First-principles data

[HISS] trigonal Nb6SnS8 (P-3), neutral interstitial O, calculated in a cell of 30 atoms: density of states within about 0.4 eV of the Fermi level = 0.105 states/eV per atom
[GGA-PBEsol] vacancy-ordered double perovskite Cs2TeCl6 (Fm-3m), (111) surface, 12.0 Å film: electron affinity = 3.4 eV